First-principles data

Al4GeO8 [C2/m], (001) surface, 22.7 Å film | DFT-r2SCAN | mean distance to the nearest neighbour 1.787 Å | distance between the film's outermost nuclei 21.82 Å | shortest distance between two atoms 1.710 Å
tetragonal In₄Ba(100) surface [I4/mmm, no. 139], film thickness 9.9 Å | DFT-PBEsol | mean distance to the nearest neighbour 3.098 Å | distance between the film's outermost nuclei 7.879 Å | shortest distance between two atoms 2.906 Å
rhombohedral InZnScO₄(112̄0) surface [R3m, no. 160], film thickness 5.2 Å | DFT-PBE | mean distance to the nearest neighbour 1.979 Å | distance between the film's outermost nuclei 3.565 Å | shortest distance between two atoms 1.890 Å
orthorhombic NiCoGe₂(010) surface [Pmc2₁, no. 26], film thickness 17.9 Å | DFT-PBE | mean distance to the nearest neighbour 2.335 Å | distance between the film's outermost nuclei 16.43 Å | shortest distance between two atoms 2.295 Å
cubic elemental iron(001) surface [Fm3̄m, no. 225], film thickness 13.6 Å | DFT-PBEsol (remark: doubtful) | mean distance to the nearest neighbour 2.344 Å | distance between the film's outermost nuclei 11.75 Å | shortest distance between two atoms 2.323 Å
rhombohedral graphite (carbon) [R3̄m, no. 166], 2D form, 2 monolayers | rev-vdW-DF2 | mean distance to the nearest neighbour 1.423 Å | height between the outermost atoms 3.341 Å | mean spacing of the layers 3.340 Å
hexagonal InPd₂La(101̄0) surface [P6₃/mmc, no. 194], film thickness 12.0 Å | DFT-PBEsol | mean distance to the nearest neighbour 2.769 Å | distance between the film's outermost nuclei 10.17 Å | shortest distance between two atoms 2.671 Å
α-cristobalite SiO2 [P41212], (001) surface, 7.0 Å film | DFT-PBEsol | mean distance to the nearest neighbour 1.585 Å | distance between the film's outermost nuclei 6.118 Å | shortest distance between two atoms 1.524 Å
orthorhombic RuGeS(100) surface [Pmn2₁, no. 31], film thickness 4.5 Å | DFT-PBE | mean distance to the nearest neighbour 2.340 Å | distance between the film's outermost nuclei 3.318 Å | shortest distance between two atoms 2.278 Å
triclinic vanadium(V) oxide arsenate [P1̄, no. 2], 2D form, 2 monolayers | PBE+D3(BJ) | mean distance to the nearest neighbour 1.678 Å | height between the outermost atoms 10.16 Å | mean spacing of the layers 5.776 Å
rhombohedral rubidium(I) oxide(101̄1) surface [R3̄m, no. 166], film thickness 14.6 Å | DFT-PBE | mean distance to the nearest neighbour 2.732 Å | distance between the film's outermost nuclei 13.22 Å | shortest distance between two atoms 2.668 Å
hexagonal niobium(IV) selenide [P6₃/mmc, no. 194], 2D form, 4 monolayers | PBE+D3(BJ) | mean distance to the nearest neighbour 2.596 Å | height between the outermost atoms 22.37 Å | mean spacing of the layers 6.329 Å